{"formula": "zinc-blende ZnS", "case": "Cl_{i} migration, path: the lowest for long-range travel, charge +1", "xc": "PBEsol", "remark": "a rival form or path lies close; not checked against measurements", "lowest principal value of the saddle's elastic dipole less the ground state's orientation average (positive if it expands the crystal) [eV]": -1.8, "middle principal value of the saddle's elastic dipole less the ground state's orientation average (positive if it expands the crystal) [eV]": -1.4, "highest principal value of the saddle's elastic dipole less the ground state's orientation average (positive if it expands the crystal) [eV]": 2.4}
{"formula": "the reaction Ru(Me-amd)2(CO)2* → Ru(Me-amd)(CO)2* + Me-amd* on Al/Ru-terminated RuAl(110)", "case": "Me-amd: N,N'-dimethylacetamidinate", "xc": "RPBE//rev-vdW-DF2", "remark": "this method puts whole depositions too far uphill", "reaction energy (each species adsorbed separately) [eV]": -1.34}
{"formula": "WS2", "case": "recoiling W atom, 2H polytype, bonded to 6 S, 150-atom cell at 0 K, at r2SCAN+rVV10's lattice, kicked about 3° off the line of one of its bonds, towards that neighbour, 3° from pointing at a bonded neighbour, 130° from the c axis, on a line that passes 0.1 Å from the S atom 2.4 Å ahead, one trajectory after a recoil of 27.1 eV", "xc": "r2SCAN molecular dynamics", "time of the highest potential energy [fs]": 176.8, "distance of the struck atom from its site (at the highest potential energy) [Å]": 4.14, "closest S-S approach in the cell [Å]": 1.81, "closest S-W approach in the cell [Å]": 1.71, "closest W-W approach in the cell [Å]": 2.41}
{"formula": "copper", "sg": "Fm-3m, #225", "case": "(100) cleavage with La replacing Cu atoms at the fracture plane, Γ_La = 3.92 nm⁻² (1 per 4 primitive 2D cells), cell charge q = 0, cleavage between atomic planes spaced by 1.79 Å, pre-cleavage state with La in the host", "xc": "r2SCAN", "Bader charge of La [e]": 1.06, "shortest La-Cu distance [Å]": 2.527, "expansion normal to the sheet [Å]": 0.71}
{"formula": "the reaction CH3CH2OH* → CH2CH2OH* + H* on Ir(111) precovered with 7.8 CO per nm²", "case": "1.03 nm² cell", "xc": "harmonic transition-state theory on RPBE//rev-vdW-DF2", "remark": "the layer rearranges into a higher form than its reference, and a lower one may exist; the barrier may be too high, as the path starts above the reactants' lowest state; the reactant is unbound in this method, so this means little", "log10 of the forward rate constant in s⁻¹ (200 °C)": -5.2, "log10 of the forward rate constant in s⁻¹ (300 °C)": -2.2, "log10 of the forward rate constant in s⁻¹ (400 °C)": -0.1}
{"formula": "monoclinic HfO2", "sg": "P21/c", "case": "N on O's site next to N on O's site, on the O site with 3 Hf neighbours at a mean 2.08 Å and the O site with 3 Hf neighbours at a mean 2.08 Å, net spin 1 μB at charge +3 and 2 μB at charge +2, in a metastable form at charge +2", "xc": "r2SCAN", "remark": "it has rearranged away from the named sites; the host also self-traps holes; such barriers missed their lab check, and real ones can be far lower", "Marcus capture barrier (hole capture at charge +2) [eV]": 0.01}
{"formula": "a single Pt adatom on V(110)", "xc": "PBEsol", "remark": "the same calculation in r2SCAN+rVV10 missed its lab check on metal adatoms", "adsorption energy from the free atom (negative if bound) [eV]": -7.466}
{"formula": "W diffusion along the Σ13 (31-40)[0001] symmetric tilt grain boundary in hcp Ru", "xc": "r2SCAN", "remark": "this method missed its lab check; may depend on the cell's width", "activation energy in the easiest direction minus the bulk's [eV]": -2.24, "activation energy in the easiest direction minus the bulk's, plus the segregation energy [eV]": -2.59}